the reactant complex of the gas-phase ligand exchange Sb(N(CH3)2)3 + Zn(C2H5)2 → Sb(N(CH3)2)2(C2H5) + Zn(N(CH3)2)(C2H5), singlet | ωB97X-D3(BJ) | Zn-N distance (bond that the reaction forms) 2.35 Å | Zn-N Mayer bond order (bond that the reaction forms) 0.15